Simulation summary

rhodium metal (No. 225), C trapped at a vacancy / PBEsol on rescaled r2SCAN geometries (remark: not checked against measurements) / base-10 logarithm of the number of vacancies per host atom needed to bind half of the carbon atoms at 100 °C -8.4 / base-10 logarithm of the number of vacancies per host atom needed to bind half of the carbon atoms at 400 °C -5.0 / base-10 logarithm of the number of vacancies per host atom needed to bind half of the carbon atoms at 800 °C -3.4
amorphous SiO2 bearing 4.1 OH groups per square nanometer, C atom (in C12H34N4Zr; bonded to 3 H and C; 5.1 Å above the adsorbate-free surface's top heavy atom) of reacted Zr(NEtMe)4 (turned into C12H34N4Zr (with H2 from the slab, on O)), coverage 0.69 per nm² / PBEsol ΔSCF on r2SCAN+rVV10 geometries (remark: not checked against measurements; one small patch, and a learned potential made the glass; the surface is metastable, as it has a lower form; other products may be lower) / core-level C 1s binding-energy shift (relative to C bonded to 3 H and C in gaseous Zr(NEtMe)4) 1.24 eV
SiH2⁻ + PH3 channel of dissociative attachment to SiH2(PH3) in the gas phase / B2GP-PLYP-D3(BJ)//ωB97X-D3(BJ) (remark: not checked against measurements) / thermodynamic threshold energy at 0 K 0.00 eV
4H-SiC(000-1) with bilayer-height steps and H termination away from the reaction site, reaction SiH3* + H* → SiH2* + H2(g) (elimination from an adsorbed fragment; the group's H leaves with the other site's H) at an atom of a step's edge and the lower terrace's nearest (Si-SiH3 and C-H), 2.62 nm² cell / ωB97M-V//r2SCAN+rVV10 (remark: not checked against measurements) / ΔE_rxn (separated products) 0.88 eV / energy of reaction to the adsorbed products (desorption not included) 0.82 eV / energy of desorption of the gaseous product 0.06 eV
amorphous Si3N4 with 4.3 NH2 and 4.3 NH per nm², carrying the product of Ru(chd)(CO)3 → Ru(chd)(CO)2* + CO, reaction Ru(chd)(CO)2* + H2 → RuH(CO)2(chd·H)* (and then RuC8H10O2 leaves to the gas), 1.16 nm² cell / ωB97M-V//r2SCAN+rVV10 (remark: not checked against measurements; its edge-sharing tetrahedra may be unusually reactive; one patch of a glass that a learned potential made; the slab has a lower form) / surface reaction barrier starting from the adsorbed state 0.85 eV / apparent barrier (transition state vs. separated reactants) 0.62 eV / ΔE_r for forming the adsorbed products from the non-interacting reactants -0.20 eV / ΔE_r for non-interacting reactants going to non-interacting products 0.59 eV / energy required to desorb the gaseous product 0.79 eV
amorphous InGaZnO4 (cooled at 3 K/ps), Zn atom (bonded to 4 O at 1.90 to 2.13 Å), defect-free, quenched sample 5 / HSE06 on r2SCAN geometries (remark: such values missed their lab check; a learned potential made the glass) / zinc-67 quadrupolar coupling C_Q -31.7 MHz
substrate-free Hf0.5Zr0.5O2 film 6 cation layers thick, cut parallel to the (001) plane of the antipolar Pbca crystal, indexed on a 10.0 × 5.2 × 5.1 Å cell, Hf and Zr in alternate planes, in-plane lattice relaxed, with areas as cut, bare / r2SCAN+rVV10 (remark: not checked against measurements) / mean surface M–(μ_2-O) bond distance 2.00 angstrom / average Bader charge of 2-fold coordinated surface O -1.26 e / mean surface M–(μ_3-O) bond distance 2.12 angstrom / average Bader charge of 3-fold coordinated surface O -1.32 e / mean surface M–(μ_4-O) bond distance 2.23 angstrom / average Bader charge of 4-fold coordinated surface O -1.36 e
gaseous PH2(CF3)⁻, doublet, anion of: (trifluoromethyl)phosphine / ωB97X-D3(BJ) (remark: the ion is at best metastable) / Hirshfeld charge q(P) -0.34 e / Hirshfeld net atomic charge on each hydrogen -0.05 e / sum of Hirshfeld atomic charges over the CF3 group -0.56 e / Hirshfeld N_α − N_β for the P atom 0.62 / Hirshfeld spin population on each H atom 0.02 / net spin population on the trifluoromethyl moiety from Hirshfeld partitioning 0.34
hexagonal lanthana (No. 164), interstitial Ag (Ag_i), in the lowest form on its migration path / r2SCAN meta-GGA (remark: not checked against measurements) / relaxation volume in charge state +1 with the Fermi level at the valence band maximum 12.3 Å3 / Ω_rel for q = +1 with E_F at the conduction-band minimum 12.6 Å3
hexagonal boron nitride, B monovacancy (V_B), at the measured lattice, charge -1, spin 1, about D3h symmetry, nucleus: B with 3 N at 1.44 to 1.45 Å, 3.77 Å from the atom with the most spin, mean of 6 alike / r2SCAN on HSE06 geometries (remark: in a test radical the isotropic part was over 25% off the all-electron value) / isotropic ¹¹B hyperfine coupling constant 2.68 MHz / axial part b of the boron-11 hyperfine tensor (where A∥ = a + 2b) 0.49 MHz
gas-phase reaction Zr(vinyl)(OMe)3 → ZrH(OMe)3 + C2H2 / transition-state theory on r2SCAN-D4//PBE0-D3(BJ) (remark: not checked against measurements; the saddle lies below the separated products) / log10(k∞/s⁻¹) at 200 °C -8.0 / log10(k∞/s⁻¹) at 300 °C -4.2 / log10(k∞/s⁻¹) at 400 °C -1.6
aqueous-phase F⁻ attack that cleaves the Si–N bond of the SiN_x model cluster Si(OH)F2-NHSiH3, 3 further explicit waters, etchant at 1 mol/L, associative path / LC-ωPBE-D3(BJ)/SMD//B3LYP-D4 (remark: this method missed its lab check; ωB97M-V's Si-N barriers are far below those from measured etch rates) / effective activation Gibbs energy at 25 °C (maximum rise above the lowest preceding minimum, reactants and off-path minima included) 55.8 kJ/mol / log10 k (Eyring, per bond, k in s⁻¹, 25 °C, 1 M etchant) 3.0